Simulation summary

HSE06-D3(BJ)//r2SCAN+rVV10 gives the etch step (*Si)(*SiH)2Si• + COF2(g) → (*Si)(*SiH)2SiF + COF(g) (the dangling bond taking F from COF2) on (110)-oriented silicon in which every top surface atom carries one H atom (simulation cell of 1.25 nm²) (remark: this method missed its lab check on barriers; semilocal DFT tends to lower or remove radicals' barriers) an intrinsic activation barrier (referenced to the adsorbed reactants) of 1.41 eV, a barrier height relative to the separated reactants of 1.22 eV, an energy barrier for the back reaction from the adsorbed product complex of 1.71 eV and an overall barrier height (greatest energy of any state above any preceding one, desorption steps included) of 1.41 eV. TASK predicts that an O vacancy near the interface of a SiO2 layer on the polar faces of Al0.25Ga0.75N (interface 2 between Al0.25Ga0.75N (N face, (000-1)) and amorphous SiO2, 2.7 Å into the SiO2, 2 Si nearest neighbours) (remark: one site in one model; one charge is only metastable; includes a wider rearrangement of the stack; not converged with the cell's size; the same calculation in HSE06 missed its lab check) has a thermodynamic charge transition level ε(+2/+1) referenced to the Al0.25Ga0.75N valence band maximum of 3.90 eV. RPBE//rev-vdW-DF2 predicts that the MoSi2(110) surface step N(CH3)2(a) → CH3NCH2(a) + H(a) (tetragonal phase, Mo/Si-terminated) has an intrinsic activation energy of the surface step, from the adsorbed reactant of 1.00 eV. r2SCAN with a full core hole predicts that an O atom (neighbours Ga at 1.82 Å (which has 4 O), Ga at 1.86 Å (4 O), Zn at 1.91 Å (3 O); 3.62 Å from the defect) at an O vacancy (charge 0; the missing O was bonded to 2 Ga and 1 Zn; nearest metals Ga at 0.9 Å, Ga at 2.0 Å, Zn at 2.2 Å, Zn at 2.9 Å and Ga at 3.2 Å) in non-crystalline In–Ga–Zn oxide with [In]:[Ga]:[Zn] = 2:3:1 (remark: such values missed their lab check; a learned potential made the glass; includes a lasting rearrangement of the glass) has an O K-edge onset energy relative to that of the same atom in the defect-free cell of 0.42 eV and an O K-edge XAS spectral centroid relative to that of the same atom in the absence of the defect of -0.11 eV. HSE06 at r2SCAN's lattice gives the Cu_Zn–Li_i complex in wurtzite zinc oxide (P6_3mc) (charge 0, Cs symmetry, local vibrational mode: the highest of 7, mostly of atoms other than the defect's Li) (remark: its lab check passed, but had no case like this) a harmonic frequency of 674 cm⁻¹. rev-vdW-DF2 predicts that the band of the N-H stretch of hydrogen-bonded NH bonded to two Si (the lower in wavenumber of 2 such; one mode per cell) at the reacting site after the step N-H* + SiHCl3 → N-SiHCl2* + HCl on β-Si3N4(0001) with 6.0 NH2 and 6.0 NH per nm² (1.5 nm² cell) (remark: the product may have lower forms) has an average length of the stretching bonds of 1.041 Å. r2SCAN ΔSCF on r2SCAN+rVV10 geometries gives an Al atom (bonded to 3 Cl, and to O of the surface) of intact adsorbed AlCl3 on SiO2(101) (α-cristobalite) with 4.9 Si-H per nm² (adsorbate coverage of 0.61 per nm²) (remark: not checked against measurements) an Al 2p3/2 XPS peak shift in binding energy, referenced to Al with 3 bonded Cl neighbours in AlCl3 vapour of -1.96 eV, an initial-state part of BE(Al 2p3/2) − BE(2p3/2 of Al bonded to 3 Cl in AlCl3 gas) of -1.16 eV and a final-state component ΔE_final of the Al 2p3/2 shift from Al bonded to 3 Cl in AlCl3 gas of -0.80 eV. harmonic transition-state theory on rev-vdW-DF2 predicts that the reaction Si3H8* → SiH3SiH2* + SiH3* on Si-terminated TaSi2(10-12) precovered with 7.9 Br per nm² (1.53 nm² cell) (remark: this method missed its lab check on clean surfaces' barriers; the surface itself rearranges; an adsorbed state may be short-lived; the layer has a lower arrangement that the search missed; the layer rearranges into a higher form than its reference, and a lower one may exist; may include a further rebuilding of the surface; only an estimate, as no saddle converged) has a log10 of the reverse rate constant in s⁻¹ at 300 °C, per site at unit coverages of 2.7. LC-ωPBE-D3(BJ)/SMD//B3LYP-D4 gives the aqueous cleavage of the Ge-Ge bond of Ge(GeH3)(OH)2-GeH3 (a cluster model of germanium) by HF (no further explicit waters, etchant at 1 mol/L, direct path with no adduct) (remark: this method missed its lab check; ωB97M-V's barriers for Ge and SiGe are far above those from measured etch rates) a free energy of activation ΔG_act (25 °C, max. rise from reactants or any prior minimum) of 183.9 kJ/mol and a lg(k/s⁻¹) per bond from Eyring theory at 25 °C and c(etchant) = 1 mol/L of -19.4. PBEsol on HSE06 geometries predicts that F on O's site next to interstitial F in monoclinic ZrO2 (P21/c) (charge +1, spin 1/2, on the O site with 3 Zr at a mean 2.09 Å, about C1 symmetry, nucleus: F with 1 O at 2.09 Å, 3 Zr at 2.18 to 2.63 Å and 1 F at 2.24 Å, part of the defect, 2.09 Å from the atom with the most spin) (remark: in a test radical the isotropic part was over 25% off the all-electron value) has a Fermi contact hyperfine constant for ¹⁹F of 157 MHz and an axial component b of the fluorine-19 hyperfine interaction (A∥ = a_iso + 2b) of 293 MHz. PBEsol on HSE06 geometries predicts that a regular Si-Si bond with added 2 H (charge 0; 1.0 Å into the Si from the interface; nearest its centre are Si at 0.7 Å, H at 0.8 Å and O at 2.0 Å) in a stack of Si(001)–Si4O5N2 interface (remark: atoms' shifts narrowly missed their lab check; one small model of the interface; a bond of the stack has broken) has an initial-state Si 2p BE with the defect minus that without it, for one atom 0.7 Å from the defect center of -0.29 eV, an initial-state O 1s BE with the defect minus that without it, for one atom 2.0 Å from the defect center of -0.17 eV, a defect-induced initial-state Si 2p binding-energy shift averaged over 2 atoms 2.6 Å from the defect center of -0.01 eV, an initial-state Si 2p BE with the defect minus that without it, for one atom 3.1 Å from the defect center of -0.33 eV, an initial-state O 1s BE with the defect minus that without it, for one atom 3.2 Å from the defect center of -0.07 eV and an initial-state ΔBE(Si 2p) due to the defect (single atom, lower ΔBE of 2 site types 3.3 Å from defect center) of -0.09 eV. LAK ΔSCF on r2SCAN geometries gives an O atom (neighbours Ga at 2.01 Å (which has 5 O), In at 2.12 Å (5 O), In at 2.16 Å (5 O), In at 2.32 Å (5 O); 2.4 Å from the defect) at an O vacancy (charge +2; the missing O was bonded to 1 In and 2 Ga; nearest metals Ga at 1.9 Å, Ga at 2.1 Å, In at 2.4 Å, In at 3.4 Å and In at 3.6 Å) in amorphous oxide of In and Ga in the atomic ratio 1:1 (remark: not checked against measurements; a learned potential made the glass; without the cell's charged background, about 0.2 eV higher per unit of positive charge) an O 1s binding energy relative to the average for oxygen in the defect-free film of 0.75 eV. r2SCAN with HSE06 band edges gives the Na_Ga defect in ordered Ga0.75Al0.25P (P-43m) (atomically ordered alloy) a lowest charge state that is stable of -2 e. DFT-HSE06 predicts that the Pt_Al defect in alpha-aluminum oxide (R-3c) (charge 0, spin 1/2, about C1 symmetry, nucleus: O with 3 Al at 1.86 to 2.04 Å and 1 Pt at 2.03 Å, 2.03 Å from the atom with the most spin) has a ¹⁷O principal hyperfine coupling constant (smallest in magnitude) of -12.6 MHz, a ¹⁷O HFC principal value A_ii (second largest in magnitude) of -12.6 MHz, a ¹⁷O A-tensor eigenvalue of largest magnitude of -24.6 MHz and a core-polarisation term of the isotropic ¹⁷O HFCC of 2.45 MHz. RPBE//rev-vdW-DF2 predicts that the reaction Ni(CH2CHCH2)2* → Ni(CH2CHCH2)(CH2CCH2)* + H* on Ni-terminated δ-Ni2Si(100) (axes b < a < c) precovered with 5.7 Cl per nm² (in-plane cell area 1.05 nm²) (remark: the layer rearranges into a higher form than its reference, and a lower one may exist; DFT didn't follow the whole path; it binds differently on the clean surface) has a TS energy shift, covered minus clean surface, gas-referenced of 2.04 eV. DFT-r2SCAN gives an ordinary Al–O bond near the interface between the Al2O3 film and the cation-terminated In0.5Ga0.5As(001) surface (1.3 Å into the amorphous Al2O3 from interface 1, the upper cation-terminated (001) face of In0.5Ga0.5As against Al2O3, total charge 0, reaction: among the atoms of Al-O + HCl, a step that breaks In-Cl, O-Al, Al-O and O-H and forms As-In, O-H, Al-O and Al-Cl) (remark: one path at one site in one model; a more direct path may be much lower; an end point may not be fully relaxed; more than one step, with one saddle converged; the path dips below its end; only H's modes are counted, with one too many at the saddle; not checked against measurements) a zero-point vibrational energy (ZPVE) correction to the forward barrier height, with H of -0.096 eV, a ΔE_ZPE‡ (forward, D) of -0.068 eV, a ZPE(transition state) − ZPE(final state) for hydrogen of -0.103 eV, a zero-point vibrational energy correction to the reverse activation barrier, deuterium isotope of -0.073 eV, a ZPE correction to ΔE_rxn with ordinary hydrogen (protium) of 0.007 eV and a reaction-energy shift from zero-point motion for ²H of 0.005 eV. CCSD(T)//ωB97X-D3(BJ) gives the protonolysis reaction Ta(CH3)3Cl2(g) + PH3(g) → Ta(CH3)2(PH2)Cl2(g) + CH4(g) (remark: the same calculation in ωB97M-V missed its lab check on transition metals' reaction enthalpies) a ΔH_rxn at 298 K of -44.4 kJ/mol. HSE06//r2SCAN+rVV10 predicts that GaN(0001) with every outermost Ga singly capped (NH2:NH3 = 3:1), after adsorptive uptake of 7.6 HF nm⁻² (surface area of 1.05 nm² per cell) (remark: the polar slab has an unscreened field) has an E_vac(modified) − E_vac(unmodified), each relative to the potential deep in the slab of 0.67 eV. PBE0-D3(BJ)//ωB97X-D3(BJ) gives the reactant complex of the gas-phase ligand exchange Ir(Me-amd)(CO)2 + AlH3 → IrH(CO)2 + AlH2(Me-amd) (singlet; Me-amd: N,N'-dimethylacetamidinate) (remark: not checked against measurements) a 298 K enthalpy referenced to the isolated reactants of -104.9 kJ/mol. HSE06 on r2SCAN geometries predicts that an H on metal at an O vacancy holding one H (charge -1; with two electrons trapped on metals) in non-crystalline InGaZnO4 formed by cooling at 3 kelvin per picosecond (remark: such values missed their lab check, which had only other elements; a learned potential made the glass; some sites may ionize in a larger cell; some sites include a lasting rearrangement of the glass; most sites are probably less stable than at charge +1) has an average absolute quadrupolar coupling constant C_Q of H-2, 7 sites bonded to 1 In and 1 Zn of 0.053 MHz, an average absolute quadrupolar coupling constant C_Q of H-2, 3 sites bonded to 1 In and 2 Zn of 0.050 MHz and a mean absolute value of C_Q(H-2) over the 3 sites bonded to 2 Zn of 0.060 MHz. DFT-HSE06 predicts that Ca on Al's site next to Zn on Al's site in wurtzite AlN (P63mc) (charge +1, spin 3/2, about Cs symmetry, nucleus: Al with 4 N at 1.86 to 1.89 Å, 3.97 Å from the atom with the most spin, mean of 2 alike) (remark: a state with opposed spins is lower; the ground state is unsure; the isotropic part lacks core polarization) has an isotropic hyperfine parameter a for ²⁷Al of -8.36 MHz and a b(²⁷Al) = (A_∥ − A_iso)/2 of 0.26 MHz. DFT-r2SCAN predicts that cleavage through a sheet of P on N sites in the (10-10) plane of TaN (tantalum nitride) (P-6m2) (WC-type structure, 2.95 P per nm² or 1 per 4 primitive surface cells, neutral cell, cleaved between planes 1.70 Å apart, N-terminated on one side and Ta-terminated on the other) (remark: r2SCAN probably overstates the clean faces' magnetism; the guest affects this cut only indirectly) has a rigid decohesion energy at an opening of 2.2 Å of 6.261 J m⁻² and a rigid separation energy in the large-separation limit of 6.466 J m⁻². B3LYP-D4/C-PCM predicts that the cluster-model (Si10, H-capped, (100)-like) edge SiH2-Si bond under oxidation by peracetic acid (PAA) with HF in aqueous solution (+3 explicit H2O, [preassociated etchant] = 1 M, stepwise oxidation) (remark: this method missed its lab check) has a Gibbs free energy increase at 25 °C between the two points that define the ωB97M-V barrier of 122.4 kJ/mol. RPBE//rev-vdW-DF2 predicts that the surface reaction IrCl(CO)3(ads) → IrCl(CO)2(ads) + CO(ads) on C2H5-covered Ir(111) (3.9 C2H5 per nm²) (in-plane cell area 1.03 nm²) (remark: the layer rearranges into a higher form than its reference, and a lower one may exist) has a transition-state energy referenced to the vapor-phase reactant of 0.63 eV and a TS energy shift, covered minus clean surface, gas-referenced of 2.17 eV.